DFT results

r2SCAN+rVV10 predicts that CuAu-ordered GaInSb<sub>2</sub> (space group No. 115) has an elastic constant (C11) of 90.9 GPa, an elastic constant (C12) of 20.5 GPa, an elastic constant (C13) of 37.8 GPa, an elastic constant (C33) of 76.3 GPa, an elastic constant (C44) of 34.8 GPa and an elastic constant (C66) of 18.6 GPa.